Task: estimate the rev-vdW-DF2//r2SCAN+rVV10 result for the reaction [C4H9S]* + Ru(tmm)(CO)3 → [C4H9S]Ru(tmm)(CO)2* + CO (Ru(tmm)(CO)3 = tricarbonyl(trimethylenemethane)ruthenium) at a full inhibitor layer of butanethiol (bound by BuSH → C4H9S* + ½ H2; 5.0 per nm²) on (110)-oriented Mo with a (2×1) superstructure of O in threefold hollows (one O per two surface Mo atoms) (1.82 nm² periodic slab model) (remark: not checked against measurements; from a constrained structure, not a true saddle).
Answer: apparent activation energy relative to the separated reactants 2.95 eV and transition-state energy relative to the adsorbed state 3.43 eV

Q: What does rev-vdW-DF2//r2SCAN+rVV10 give for the reaction Hf(NMe2)4 → C8H23HfN4* + H* (by C-H scission; Hf(NMe2)4 = tetrakis(dimethylamido)hafnium) at a full inhibitor layer of (dimethylamino)dimethyl(octyl)silane (bound by SiMe2(nOct)(NMe2) → SiC11H26N* + CH3*; 1.3 per nm²), less one molecule per cell, on bare (110) face of tungsten (1.48 nm² periodic slab model) (remark: not checked against measurements)?
A: The apparent activation energy relative to the separated reactants is -0.44 eV, the transition-state energy relative to the adsorbed state is 0.56 eV, the transition-state energy difference between the inhibited and uninhibited surfaces (inhibited − uninhibited, each at its best site) is 2.60 eV and the reaction energy from the separated reactants to the adsorbed products is -2.45 eV.

Task: estimate the r2SCAN+rVV10 result for the reaction [C6H6N]* + RuCpEt(CO)2 → Et* + [C6H6N]Ru(C5H5)(CO)2 (RuCpEt(CO)2 = dicarbonyl(cyclopentadienyl)(ethyl)ruthenium) at a full inhibitor layer of aniline (bound by aniline → C6H6N* + ½ H2; 5.4 per nm²), less one molecule per cell, on bare Cu(111) (1.48 nm² cell) (remark: not checked against measurements; a lower path may exist; a surface atom is drawn up, over an unknown barrier; from a constrained structure, not a true saddle).
Answer: apparent activation energy relative to the separated reactants 3.91 eV and transition-state energy relative to the adsorbed state 4.48 eV

Q: What does r2SCAN+rVV10 give for the reaction O-H* + ZnEt2 → O-ZnEt* + C2H6 (ZnEt2 = diethylzinc) at a full inhibitor layer of (dimethylamino)trimethylsilane (bound by SiMe3(NMe2) + H* → SiC3H9* + C2H7N; 2.5 per nm²), less one molecule per cell, on a-HfO2 with a surface OH coverage of 6.7 per nm² (1.19 nm² periodic slab model) (remark: not checked against measurements; one patch of a glass that a learned potential made)?
A: The apparent activation energy relative to the separated reactants is -0.71 eV, the transition-state energy relative to the adsorbed state is 0.27 eV, the transition-state energy difference between the inhibited and uninhibited surfaces (inhibited − uninhibited, each at its best site) is -0.26 eV, the reaction energy from the separated reactants to the adsorbed products is -2.22 eV and the reaction energy from the separated reactants to the separated products is -1.81 eV.

Q: What does rev-vdW-DF2//r2SCAN+rVV10 give for the reaction [C4H11O3Si]H* + Ru(EtCp)2 → [C4H11O3Si]Ru(EtCp)* + EtCpH (Ru(EtCp)2 = bis(ethylcyclopentadienyl)ruthenium) at a full inhibitor layer of butyltrihydroxysilane (bound by Si(nBu)(OH)3 → SiC4H11O3* + ½ H2; 5.1 per nm²) on bare (0001) face of ruthenium (1.57 nm² periodic slab model) (remark: not checked against measurements; from a constrained structure, not a true saddle)?
A: The apparent activation energy relative to the separated reactants is 4.68 eV and the transition-state energy relative to the adsorbed state is 5.27 eV.

Q: What does r2SCAN+rVV10 give for the reaction O-[C3H9Si]* + TiI4 → O-TiI3* + [C3H9Si]I at a full inhibitor layer of (dimethylamino)trimethylsilane (bound by SiMe3(NMe2) + H* → SiC3H9* + C2H7N; 2.8 per nm²) on a-SiO2 with a surface OH coverage of 4.1 per nm² (1.45 nm² periodic slab model) (remark: not checked against measurements; one patch of a glass that a learned potential made; the slab has a lower form)?
A: The apparent activation energy relative to the separated reactants is 1.98 eV, the transition-state energy relative to the adsorbed state is 2.44 eV, the reaction energy from the separated reactants to the adsorbed products is 0.41 eV and the reaction energy from the separated reactants to the separated products is -0.05 eV.

Task: estimate the RPBE//r2SCAN+rVV10 result for the reaction Cu(dmap)2 → Cu(dmap)* + dmap* (Cu(dmap)2 = bis(1-dimethylamino-2-propoxo)copper) on bare (100) face of TiN (1.78 nm² periodic slab model) (remark: r2SCAN+rVV10 missed its lab check on barriers; a higher saddle may lie on the way; a lower path may exist; a structure isn't fully relaxed).
Answer: apparent activation energy relative to the separated reactants -0.74 eV

Q: What does HSE06-D3(BJ)//r2SCAN+rVV10 give for the reaction [C4H9S]* + Ru(EtCp)2 → EtCp* + [C4H9S]Ru(EtCp) (Ru(EtCp)2 = bis(ethylcyclopentadienyl)ruthenium) at a full inhibitor layer of butanethiol (bound by BuSH + OH* → C4H9S* + H2O; 5.8 per nm²) on hydroxylated (0001) surface of hexagonal La2O3 with 10.0 OH groups per nm² (1.20 nm² periodic slab model) (remark: not checked against measurements; from a constrained structure, not a true saddle; the slab has a lower form; the surface has many forms, and lower ones may exist)?
A: The apparent activation energy relative to the separated reactants is 10.34 eV.

Task: estimate the rev-vdW-DF2//r2SCAN+rVV10 result for the reaction [C6H5N]H* + MoO2(acac)2 → [C6H5N]MoO2(acac)* + Hacac (MoO2(acac)2 = bis(acetylacetonato)dioxomolybdenum) at a full inhibitor layer of aniline (bound by aniline + OH* → C6H6N* + H2O; 4.5 per nm²), less one molecule per cell, on amorphous Al2O3 with 7.2 OH per nm² (1.11 nm² cell) (remark: not checked against measurements; one patch of a glass that a learned potential made; the slab has a lower form).
Answer: apparent activation energy relative to the separated reactants 0.98 eV, reaction energy from the separated reactants to the adsorbed products -0.34 eV and reaction energy from the separated reactants to the separated products 0.13 eV

Task: estimate the rev-vdW-DF2//r2SCAN+rVV10 result for the reaction [C4H9O3P]H* + MoCl5 → [C4H9O3P]MoCl4* + HCl at a full inhibitor layer of butylphosphonic acid (bound by BuPO3H2 → PC4H10O3* + H*; 2.8 per nm²) on model of the native oxide film on cobalt, wurtzite CoO(0001) with bridging OH at a surface density of 5.7 nm⁻² (1.40 nm² periodic slab model) (remark: not checked against measurements; an unconfirmed saddle; its electronic state is in doubt; this method nearly closes the oxide's gap).
Answer: apparent activation energy relative to the separated reactants -1.00 eV and transition-state energy relative to the adsorbed state 0.63 eV

Task: estimate the optB88-vdW//r2SCAN+rVV10 result for the reaction MoCl5 → MoCl4* + Cl* at a full inhibitor layer of 3-hexyne (bound by hexyne + H* → C6H11*; 2.7 per nm²), less one molecule per cell, on a-WO3 with 4.1 OH/nm² (W native oxide model) (1.46 nm² periodic slab model) (remark: not checked against measurements; one patch of a glass that a learned potential made).
Answer: apparent activation energy relative to the separated reactants -0.19 eV, transition-state energy relative to the adsorbed state 0.86 eV, transition-state energy difference between the inhibited and uninhibited surfaces (inhibited − uninhibited, each at its best site) 0.63 eV and reaction energy from the separated reactants to the adsorbed products -1.17 eV

Q: What does optB88-vdW//r2SCAN+rVV10 give for the reaction Hf(NMe2)4 → Hf(NMe2)3* + NMe2* (Hf(NMe2)4 = tetrakis(dimethylamido)hafnium) at a full inhibitor layer of aniline (bound by aniline → C6H6N* + ½ H2; 3.9 per nm²) on bare cubic TaN(100), distorted (1.54 nm² cell) (remark: not checked against measurements; a structure isn't fully relaxed; from a constrained structure, not a true saddle; its electronic state is in doubt; the ideal slab's distortion is peculiar to this cell)?
A: The apparent activation energy relative to the separated reactants is 3.19 eV, the transition-state energy relative to the adsorbed state is 4.16 eV and the transition-state energy difference between the inhibited and uninhibited surfaces (inhibited − uninhibited, each at its best site) is 6.03 eV.